At the r²SCAN with HSE06 band edges level, the Sn(Bi) defect in tetragonal zircon bismuth vanadate (I4₁/amd) (in the growth that favours it most) shows a formation energy with Fermi level at valence band top (charge +1) of -0.82 eV.
According to r²SCAN + SOC, conduction electrons in n = 3 Ruddlesden-Popper Ca₄Ti₃O₁₀ has a Seebeck coefficient at 300 K (doping 1e+18 per cm³) of -561 μV/K, a Seebeck coefficient at 300 K (doping 1e+19 per cm³) of -365 μV/K, a Seebeck coefficient at 300 K (doping 1e+20 per cm³) of -179 μV/K and a Seebeck coefficient at 300 K (doping 1e+21 per cm³) of -39 μV/K.
At the r²SCAN + SOC level, FePd₉Ga₂ (P4/mmm) shows a magnetic anisotropy constant of -0.030 MJ/m³ and a magnetic anisotropy energy of -0.033 meV per magnetic atom.
At the r2SCAN meta-GGA level, NaSr₂IrO₆ (P2₁/c) shows a field gradient Vzz (Ir) of -19.2 ×10²¹ V/m², a field gradient's asymmetry (Ir) of 0.16, a quadrupole coupling size (Ir) of 379 MHz and a highest NQR line (Ir) of 191 MHz.
At the r2SCAN meta-GGA level, BaLa₂Ru (Pmmn) shows a cohesive energy of 4.26 eV/atom, a states at Fermi level of 0.60 per eV per atom and an unenhanced Sommerfeld coefficient of 5.68 mJ/(mol K²).
According to r2SCAN meta-GGA, gallium arsenate (GaAsO₄) (C222₁) (at 600 K) has a frequency below which heat is carried (90%) of 126 cm-1.
At the r²SCAN with HSE06 band edges level, Si on V's site in GaVO4 (C2/m) (in the growth that favours it most) shows a formation energy with Fermi level at valence band top (charge 0) of 2.86 eV and a formation energy with Fermi level at valence band top (charge -1) of 4.17 eV.
According to r2SCAN meta-GGA, VWSb (I4/mmm) has a Neel temperature of 172 K, a mean field temperature of 191 K, a Curie Weiss temperature of 125 K, a magnon bandwidth of 245 meV, a fastest magnon speed of 58 km/s and a slowest magnon speed of 45 km/s.
According to r2SCAN meta-GGA, Zr₄CrZn₃ (P4/mmm) has a mean field temperature of 470 K and a Curie Weiss temperature of 468 K.
At the r²SCAN+rVV10 level, stannite Cu₂CdSnTe₄ (101) on a trigonal GeO₂ (101̄0) substrate shows a work of separation of 0.48 J/m², a shortest distance across of 2.00 Å and an interface dipole of 0.20 eV.
According to r²SCAN with HSE06 band edges, the V(Mg) defect in magnesium imide (MgNH) (P6/m) (site 6j at 0.07 0.43 0) has a unpaired electrons (charge -1) of 1.
At the r2SCAN meta-GGA level, SrMg₁₄NiO₁₆ (P4/mmm) shows a slowest magnon speed of 0.36 km/s.
According to r2SCAN meta-GGA, the 197Au Mössbauer effect in La₂AuGa₂ (C2/m) has a quadrupole splitting (Au) of 3.41 mm/s, a field gradient Vzz (Au) of 31.7 ×10²¹ V/m² and a field gradient's asymmetry (Au) of 0.30.
At the r²SCAN+rVV10 and r²SCAN level, SnGeOF₂ (C2/m) shows an electron polaron mass of 3.0 m_e.
According to r2SCAN meta-GGA, La₂Sc₂Ge₂N (I4/mmm) has a volume of 22.1 Å³ per atom.
According to revPBE, LaAuSb2 (P4/nmm) has a bulk modulus of 62 GPa.
At the r2SCAN meta-GGA level, wurtzite aluminum nitride (P6₃mc) (remark: signs depend on the cell's orientation) shows a Pockels coefficient (r13) of -0.70 pm/V and a Pockels coefficient (r51) of -0.47 pm/V.
At the r2SCAN meta-GGA level, the 197Au Mössbauer effect in PdAuTeO₆ (C2/c) shows a quadrupole splitting (Au) of -1.44 mm/s, a field gradient Vzz (Au) of -12.9 ×10²¹ V/m² and a field gradient's asymmetry (Au) of 0.55.
According to G₀W₀@r²SCAN, plus r²SCAN's shift by spin-orbit coupling, Ba₂V₄Te₃O₁₈ (C2/c) (on the r2SCAN structure) has a calculated band gap of 4.71 eV.
At the HSE06 + SOC level, MgNb₂O₄ (Pbcm) shows a undoped carriers of each sign (900 K) of 5.4e+14 per cm³.
According to r²SCAN+rVV10, tetragonal NbP (001) on an orthorhombic AlInN₂ (010) [wurtzite (10-10)] substrate (remark: this method failed a lab check: work of separation) has a work of separation of 1.91 J/m².
At the r²SCAN with HSE06 band edges level, V on Ge's site in Sr5Ge2N6 (C2/c) (in equilibrium with the phases into which the crystal would decompose) (remark: further charges may be stable) shows a formation energy with Fermi level in mid gap of -0.08 eV.
At the r2SCAN meta-GGA level, the 193Ir Mössbauer effect in Ni₂IrInB (P4/mmm) shows a quadrupole splitting (Ir) of -3.66 mm/s, a field gradient Vzz (Ir) of -23.7 ×10²¹ V/m² and a field gradient's asymmetry (Ir) of 0.00.
According to r²SCAN with HSE06 band edges, the Hg(Sr) defect in SrHg₂O₂Cl₂ (P2₁/c) (in equilibrium with the phases into which the crystal would decompose) has a formation energy with Fermi level at valence band top (charge +1) of 0.41 eV and a formation energy with Fermi level at valence band top (charge 0) of 1.02 eV.